Simulation summary

crystal, space group, system, method, remark, result
Ge(100)-(2×1) with the dangling bond of each dimer atom saturated by H, -, "band of the antisymmetric C-H stretch of CH3 bonded to C (6 modes per cell) at the reacting site after the step Ge-H* + Hf(NEtMe)4 → Ge-Hf(NEtMe)3* + HNEtMe, 1.3 nm² supercell", rev-vdW-DF2, the product may have lower forms, mean harmonic wavenumber weighted by IR intensity 3012 cm-1
"NH2/H-terminated AlN(10-10) (one NH2 on each surface Al, one H on each surface N)", -, "band of the symmetric N-H stretch of weakly hydrogen-bonded NH2 bonded to Al (6 modes per cell), 0.9 nm² supercell", DFT-PBEsol, -, mean harmonic wavenumber weighted by IR intensity 3303 cm-1
β-silicon nitride, P6_3/m, "C(Si)-H(i) pair, charge +1, C1 symmetry, local vibrational mode: the 4th highest of 5, shared by the defect's C and H", DFT-r2SCAN, -, harm. freq. 1192 cm-1; harmonic frequency with ¹³C substituted for ¹²C at the defect C atom 1170 cm-1
HZO, Pc, "Ta(Hf)-O(i) pair, polar orthorhombic phase, Hf and Zr in alternate (001) planes, charge +1, at a 3-fold site of O, C1 symmetry, local vibrational mode: the only one, mainly a stretch of O-O", DFT-r2SCAN, "its lab check passed, but had no case like this", harm. freq. 952 cm-1; harmonic vibrational frequency with ¹⁸O substituted for ¹⁶O at the defect O atom 930 cm-1; harmonic vibrational frequency with one ¹⁶O atom 1.44 Å from the defect's O replaced by ¹⁸O 922 cm-1
"Si(111), with one H on each top Si atom", -, "band of the scissor of CH2 bonded to C and N (mixed with the antisymmetric deformation of CH3 bonded to C; 2 modes per cell) at the reacting site after the step Si-H* + Hf(NEtMe)4 → Si-Hf(NEtMe)3* + HNEtMe, 1.2 nm² cell", DFT-PBEsol, the product may have lower forms, mean harmonic wavenumber weighted by IR intensity 1424 cm-1
amorphous SiO2 with a surface OH density of 4.1 nm⁻², -, "band of the twist of CH2 bonded to C and Si (mixed with the rock of CH3 bonded to C; the higher in wavenumber of 2 such; one mode per cell) at the reacting site after the step O-H* + Si(nPr)Cl3 → O-Si(nPr)Cl2* + HCl, 1.5 nm² supercell", rev-vdW-DF2, "such values missed their lab check in r2SCAN+rVV10; one small patch, and a learned potential made the glass; the product may have lower forms", harm. freq. 1193 cm-1
surface-hydroxylated α-Al2O3(0001) with bridge-bonded OH at an areal density of 15.3 nm⁻², -, "band of the bend of OH bonded to two Al (the 3rd highest in wavenumber of 3 such; one mode per cell) at the reacting site before the step O-H* + HfCl4 → O-HfCl3* + HCl, 1.4 nm² supercell", r²SCAN+rVV10, "such values missed their lab check in r2SCAN+rVV10; less sure, as it couples to atoms that were held", harm. freq. 763 cm-1; harmonic frequency of the deuterated isotopologue (D replacing H) 607 cm-1
gaseous SnBrI2, -, name: bromodiiodotin, ωB97X-D3(BJ), -, harmonic frequency 1 of 6 (lowest to highest) 52 cm-1; harmonic frequency 2 of 6 (lowest to highest) 59 cm-1; harmonic frequency 3 of 6 (lowest to highest) 76 cm-1; harmonic frequency 4 of 6 (lowest to highest) 196 cm-1; harmonic frequency 5 of 6 (lowest to highest) 235 cm-1; harmonic frequency 6 of 6 (lowest to highest) 268 cm-1